| compound | space group | case | method | remark | result |
|---|---|---|---|---|---|
| Al₃Ta | I4/mmm | vacancy–N complex (V_Ta–Nᵢ), D0₂₂ phase | PBEsol + defect scattering theory | not checked against measurements; only the initial slope, as a whole at.% may add far less; spin-orbit coupling would change it | isotropic average of the dilute-limit defect resistivity per at.% 107 μΩ cm per at.% |
| CuAl | C2/m | off-center N on Cu's site, the 4i Cu site whose nearest neighbor is Al at 2.38 Å, cell with β = 125° | r2SCAN + defect scattering theory | not checked against measurements; another form may be the real one; another form has nearly the same energy | isotropic average of the dilute-limit defect resistivity per at.% 19.9 μΩ cm per at.%; a-axis residual resistivity per atomic percent in the dilute limit 26.9 μΩ cm per at.%; specific residual resistivity along the b axis (dilute limit) 15.5 μΩ cm per at.%; out-of-plane (c-axis) residual resistivity per at.%, dilute limit 17.7 μΩ cm per at.% |
| Al3Hf | I4/mmm | interstitial C next to a vacancy of Al, vacancy on the 4d Al site, in a hole beside the vacant site, D022 structure | r2SCAN + defect scattering theory | not checked against measurements | isotropic average of the dilute-limit defect resistivity per at.% 26.4 μΩ cm per at.%; a-axis residual resistivity per atomic percent in the dilute limit 25.9 μΩ cm per at.%; out-of-plane (c-axis) residual resistivity per at.%, dilute limit 27.3 μΩ cm per at.% |
| Ni₃Si | Pm-3m | one added atom of silicon, having replaced one Ni by kick-out, that Ni pushed off its site | RPBE + defect scattering theory | not checked against measurements; less reliable, as a host atom has left its site | dilute-limit defect resistivity per at.% 121 μΩ cm per at.% |
| Al4Ca | I4/mmm | rearranged defect that began as C on Ca's site | r2SCAN + defect scattering theory | not checked against measurements; a host atom left its site as it relaxed; may depend on the cell's size | isotropic average of the dilute-limit defect resistivity per at.% 84.3 μΩ cm per at.%; a-axis residual resistivity per atomic percent in the dilute limit 45.8 μΩ cm per at.%; out-of-plane (c-axis) residual resistivity per at.%, dilute limit 161 μΩ cm per at.% |
| ZrSi₂ | Cmcm | one added atom of chlorine, having replaced one Si by kick-out, that Si pushed off its site | r2SCAN + defect scattering theory | not checked against measurements; a host atom left its site as it relaxed; another form has nearly the same energy | isotropic average of the dilute-limit defect resistivity per at.% 67.1 μΩ cm per at.%; a-axis residual resistivity per atomic percent in the dilute limit 45.0 μΩ cm per at.%; specific residual resistivity along the b axis (dilute limit) 129 μΩ cm per at.%; out-of-plane (c-axis) residual resistivity per at.%, dilute limit 27.5 μΩ cm per at.% |
| NiSi₂ | Fm-3m | vacancy–N complex (V_Si–Nᵢ), in a hole beside the vacant site | r2SCAN + defect scattering theory | not checked against measurements; the real crystal may never be dilute in its defects | dilute-limit defect resistivity per at.% 37.3 μΩ cm per at.% |
| PtAl | P213 | O at a vacancy of Pt near Pt on Al's site | r2SCAN + defect scattering theory | not checked against measurements; only the initial slope, as a whole at.% may add far less | dilute-limit defect resistivity per at.% 202 μΩ cm per at.% |